Computed values

trigonal AlGa$_2$N$_2$P (P3m1, no. 156), neutral Ga vacancy (next to 1 N), 24-atom cell, from the pure elements by r²SCAN -> formation energy 1.31 eV
fcc Ir (Fm$\bar{3}$m, no. 225), substitutional Ag, 6.25% Ag by PBEsol -> density of states within about 0.4 eV of the Fermi level 0.945 states/eV per atom
FeCo2Pt, (100) film, about 7 Å thick, with Ru for the outermost Fe by PBEsol+DMFT -> largest lasting moment of a d shell in the paramagnet 2.277 μB, largest instantaneous moment of a d shell 2.623 μB
orthorhombic CuBSSe (I2$_1$2$_1$2$_1$, no. 24) by HSE06 -> formation energy -0.34 eV per atom
cotunnite-type MnF$_2$ (Pnma, no. 62), (001) facet, 3.4 Å film by HSE06 (remark: not the ground state) -> magnetic moment 1.67 μB per atom
tetragonal CoIr (I4$_1$/amd, no. 141), (001) facet, 5.6 Å film by rVV10 -> density of states within about 0.2 eV of the Fermi level 1.735 states/eV per atom, spin polarisation near the Fermi level -16.34 %, largest spin moment on one atom 1.042 μB
cubic GaNiCoSc (F$\bar{4}$3m, no. 216), neutral Sc-on-Ga antisite, 32-atom cell by rMS-RPBEl -> density of states within about 0.4 eV of the Fermi level 0.365 states/eV per atom, spin polarisation near the Fermi level 44.74 %, net spin moment of the cell 8.107 μB, largest spin moment on one atom 1.127 μB
monoclinic Pb$_4$S$_2$SeTe (C2, no. 5), neutral S vacancy (4-fold site), 32-atom cell by HSE06 -> calculated widest gap near the Fermi level 0.293 eV, calculated gap between filled and empty levels 0.293 eV
SrAuBi2, (100) film, about 7 Å thick (on the ordered crystal's own axes) by LDA (remark: doubtful) -> density of states within about 0.2 eV of the Fermi level 0.604 states/eV per atom
LaMnRuP2 (I-4m2), (100) surface, 10.0 Å film by PBEsol -> work function 4.01 eV
cubic Ba$_2$PoMnO$_6$ (Fm$\bar{3}$m, no. 225), (110) facet, 8.7 Å film by vdW-DF-C09 (remark: not the ground state; doubtful: it includes the strain energy of another functional's geometry) -> surface energy 1.58 J/m²
Au2In2SnBi (R3m), neutral Sn-on-Bi antisite, 24-atom cell, from the pure elements by rSCAN (remark: doubtful: it includes the strain energy of another functional's geometry) -> formation energy -0.19 eV
TiHf4NbC6 (P3m1), W substituting for Hf (site 1 of 4), 1 in 16 by LDA -> density of states within about 0.4 eV of the Fermi level 0.226 states/eV per atom
MgCaSb$_2$, (100) film, about 9 Å thick ({100} on the underlying tetragonal axes) by HSE06 -> calculated smallest direct gap 0.499 eV
tetragonal Rh$_4$MnHf$_5$ (P4/mmm, no. 123) by HSE06 -> calculated band gap 0.00 eV
trigonal Ni$_{12}$Hf$_2$Si$_7$ (P$\bar{3}$, no. 147), Ge substituting for Si (6-fold site), 1 in 14 by r²SCAN -> density of states within about 0.4 eV of the Fermi level 0.478 states/eV per atom
Ge6SnSe8 (R-3), sheet, 1 layer by rVV10 -> electron affinity 5.01 eV
tetragonal Ga$_2$Ru$_2$YC (P4/mmm, no. 123), Ag substituting for Ru, 1 in 8 by r²SCAN -> lattice constant a 4.115 Å, lattice constant c 5.489 Å, mean distance from the doped site to its 2 nearest neighbours 2.156 Å, change in volume per atom 1.724 %
monoclinic Li$_3$NaC$_4$N$_4$ (Pm, no. 6) by PET-OMat-S+D3(BJ) (machine-learned potential) -> formation energy -0.29 eV per atom
In2AlGaSe6 (P1) by SCAN (remark: doubtful: it includes the strain energy of another functional's geometry) -> formation energy -0.71 eV per atom
trigonal VNbTa$_6$C$_4$ (P3m1, no. 156), neutral C vacancy (site 2 of 4), 48-atom cell by r²SCAN (remark: doubtful: the moment doesn't fit the electron count, so bands are partly filled on this k-mesh) -> net spin moment of the cell 1.521 μB, largest spin moment on one atom 0.578 μB
Ti3Te, (111) film, about 7 Å thick, with Hf for the outermost Ti by WC -> density of states within about 0.2 eV of the Fermi level 1.018 states/eV per atom
monoclinic Sn$_3$Si$_3$CGe$_5$ (Cm, no. 8), Bi substituting for Ge (site 1 of 5), 1 in 15 by PBEsol -> density of states within about 0.4 eV of the Fermi level 0.155 states/eV per atom
orthorhombic InMgLiO$_3$ (Imm2, no. 44), S substituting for O (site 3 of 3), 1 in 15 by r²SCAN -> lattice constant a 3.119 Å, lattice constant b 4.368 Å, lattice constant c 9.461 Å, mean distance from the doped site to its 6 nearest neighbours 2.404 Å, change in volume per atom 5.063 %
monoclinic GaZr$_3$HfSi (C2, no. 5) by r²SCAN -> transverse speed of sound in a polycrystal 3.233 km/s, elastic Debye temperature 395.0 K
Sr3Ag8In3 (C2/m), neutral Ag vacancy (6-fold site), 28-atom cell by HSE06 -> density of states within about 0.4 eV of the Fermi level 0.401 states/eV per atom
Ti3MoRh2 (P-3m1), (10-10) surface, 11.3 Å film by r²SCAN -> work function 3.58 eV
rhombohedral VNbTaC$_2$ (R3m, no. 160), Si substituting for C (next to 3 Ta and 3 V), 1 in 14 by r²SCAN -> lattice constant a 3.132 Å, lattice constant c 21.65 Å, mean distance from the doped site to its 6 nearest neighbours 2.372 Å, change in volume per atom 2.631 %
hexagonal CuUGe (P$\bar{6}$m2, no. 187) by HSE06 -> calculated band gap 0.00 eV
cubic CoMoVTi (F$\bar{4}$3m, no. 216), (110) facet, 8.4 Å film by r²SCAN -> mean distance to the nearest neighbour 2.468 Å, distance between the film's outermost nuclei 6.479 Å, shortest distance between two atoms 2.379 Å
rhombohedral NbTi$_2$Zr$_2$N$_5$ (R3m, no. 160), neutral Zr vacancy (site 2 of 2), 40-atom cell by r²SCAN -> mean outward shift of the defect site's first shell of neighbours 0.061 Å
orthorhombic Cu$_3$PtLa$_4$ (Pmm2, no. 25) by r2SCAN+rVV10 -> density of states within about 0.4 eV of the Fermi level 0.860 states/eV per atom